Bi2S4Si in R-3m, no. 166 was studied in HSE06+D3, where its volume equals 22.4 Å³ per atom.
A (801)-oriented surface of Fe13Ge2 in C2/m, no. 12 was studied in r²SCAN, where its work function equals 4.69 eV.
AlCZr2 MAX phase in P6_3/mmc, no. 194 was studied in LDA, where its energy of formation equals -0.70 eV per atom.
Within r²SCAN, against HSE06's band edges, the Fe_Si defect in 24R-silicon carbide is found to have a defect's donor level, below the conduction-band bottom of 1.60 eV, a defect's acceptor level, above the valence-band top of 1.34 eV, a defect's deepest level, from the nearer band edge of 1.27 eV, a peak of the defect's emission of 1.06 eV and a defect's classical barrier to capture of 1.01 eV.
A (111)-oriented surface of Li3Pb in Fm-3m, no. 225 was studied in r²SCAN (remark: on (111), next to Li and Pb), where its barrier to splitting gaseous H2 in r2SCAN equals 0.68 eV, its energy of H2's fragments side by side in r2SCAN equals 0.41 eV and its transition-state energy for splitting H2 in r2SCAN equals 0.68 eV.
GdO6SbTi in Pna2_1, no. 33 was studied in r²SCAN (remark: the magnetic order is undecided), where its largest atomic moment equals 6.88 μB, its magnetisation equals 0.00 T and its lead of parallel spins over the best other order equals -1 meV per magnetic atom.
AlMnO5Si in Pnma, no. 62 was studied in r²SCAN+U, where its largest atomic moment equals 3.33 μB, its magnetisation equals 0.00 T and its lead of parallel spins over the best other order equals -36 meV per magnetic atom.
Within r²SCAN, Pt2SiTm in Pnma, no. 62 (remark: 4f moments left out) is found to have a net moment of 0.00 μB per atom.
Within r²SCAN+U, MoO7ScV in P-1, no. 2 is found to have a density of 3.26 g/cm³ and an energy above competing phases of 7 meV/atom.
Within r²SCAN, the O_i defect in Pd2Pt8Zn in C2/m, no. 12 is found to have a binding energy of one added O atom of -0.96 eV, a volume that one added O atom takes up of 11.7 Å³ and a change of the cell's net moment with one O atom added of 0.00 μB.
Within optB86b-vdW, zirconium molybdate (ZrMo2O8) in C2/m, no. 12 is found to have an energy of formation of -2.47 eV per atom.
Within r²SCANh, Sr24AlSb8O3(BO3)7 in P-6m2 is found to have a calculated band gap of 2.85 eV.
Within r²SCANh, a neutral S vacancy in TlScS2 in P63/mmc (S-rich) is found to have a defect formation energy of 3.88 eV.
Within r²SCAN+rVV10, the (11-2) surface of SrGe(PO4)2 in C2/m is found to have a semilocal electron affinity of 3.01 eV and a semilocal ionisation energy of 8.28 eV.
The (110) surface of Ag16ZnB15Se32 in I-4 was studied in r²SCAN, where its surface energy equals 0.19 J/m².
argyrodite Cu7PS6 in P2_13, no. 198 was studied in r²SCAN, where its net moment equals 0.00 μB per atom.